crystal & symmetry & method & lowest optical phonon at the zone centre (negative if imaginary) [cm⁻¹] \\
\hline
Mg$_6$BeTe$_7$ & R3 & PET-OMAD-S (machine-learned potential) & 48.74 \\